Computed values

Q: What does DFT-r2SCAN give for Ti2NbPt3 [Imma]?
A: The 44 component of the elastic stiffness tensor in Voigt notation is 126 GPa, the 55 component of the elastic stiffness tensor in Voigt notation is 155 GPa and the 66 component of the elastic stiffness tensor in Voigt notation is 126 GPa.

Q: What does DFT-r2SCAN give for RhSn3 [Cmce]?
A: The DOS at E_F with SOC is 0.29 per eV per atom.

Q: What does DFT-r2SCAN give for TiPtCu2 [P21/m]?
A: The unscreened Drude plasma energy is 3.69 eV, the minimum unscreened ħω_p over polarizations is 3.37 eV, the lowest plasmon frequency is 12.51 eV, the fraction of incident sunlight absorbed by an opaque specimen is 44 %, the VLT (10 nm film) is 18 % and the width of the hyperbolic region is 0.00 eV.

Q: What does DFT-r2SCAN give for TiTa₄Fe₅ [P4/mmm]?
A: The bulk modulus B_0 is 191 GPa.

Task: estimate the DFT-r2SCAN result for Ca6Si2NF [Fm-3m].
Answer: m_e* 0.14 m_e

Q: What does DFT-r2SCAN give for 6H-perovskite Ba₃ZnRu₂O₉ (remark: With all its spins parallel, the crystal lies 259 meV per spin above this order in r2SCAN, which is far more than in the model. So its spins don't follow the model, and none of these values can be relied on)?
A: The ⟨μ_spin(Ru)⟩ including induced moments is 2.77 μB.

Task: estimate the DFT-r2SCAN result for SrCrRuP₂ [I-4m2].
Answer: d ln M/d ln V 0.57 and bulk modulus B 76.2 GPa

Task: estimate the DFT-r2SCAN result for UCoGa [P-62m].
Answer: plasma energy 2.55 eV, √⟨v_F²⟩ 2.49 ×10⁵ m/s, ρ_0 × λ 22.9 ×10⁻¹⁶ Ω m², minimum plasma energy ħω_p 2.13 eV, largest intraband plasma frequency 3.22 eV and ρλ along the most favorable axis 14.8 ×10⁻¹⁶ Ω m²

Task: estimate the DFT-r2SCAN result for TiRhPt₄ [C2/m].
Answer: Bader volume averaged over Ti sites 8.8 Å3, Bader volume averaged over Rh sites 14.2 Å3 and Bader volume averaged over Pt sites 16.6 Å3

Q: What does DFT-r2SCAN give for CsPF₆ [R-3m]?
A: The E above hull is 0.0 meV atom⁻¹, the atomisation energy per atom is 4.21 eV/atom and the calculated density is 3.42 g/cm^3.

Task: estimate the r²SCAN+U result for Li3BiMnO6 [C2].
Answer: ⟨μ_spin(Mn)⟩ including induced moments 3 μB

Task: estimate the DFT-r2SCAN result for LaInIrO₆ [P-31c].
Answer: E above hull 42 meV atom⁻¹, atomisation energy per atom 5.26 eV/atom, calculated density 7.01 g/cm^3 and E_form (SOC) -1.878 eV/atom

Task: estimate the DFT-r2SCAN result for Zr₁₂AgZn₃ [P4/mmm].
Answer: bulk modulus B_0 98 GPa

Q: What does DFT-r2SCAN give for Tl₃Cr₂VSe₆ [C2/m]?
A: The μ_0M is 0.33 T and the Fermi-level spin polarization is 84 %.

Task: estimate the DFT-r2SCAN result for TaIrPd [Cmcm].
Answer: unscreened Drude plasma energy 3.73 eV, minimum unscreened ħω_p over polarizations 2.64 eV, lowest plasmon frequency 21.92 eV, fraction of incident sunlight absorbed by an opaque specimen 44 %, VLT (10 nm film) 17 % and width of the hyperbolic region 0.00 eV

Q: What does DFT-r2SCAN give for LaHfPd₄Al₂ [P-6m2]?
A: The La 5d partial density of states at the Fermi level per eV per La atom is 1.12, the La 4f partial density of states at the Fermi level per eV per La atom is 0.095, the Hf 5d partial density of states at the Fermi level per eV per Hf atom is 0.99, the Pd 4d partial density of states at the Fermi level per eV per Pd atom is 0.19 and the Al 3p partial density of states at the Fermi level per eV per Al atom is 0.76.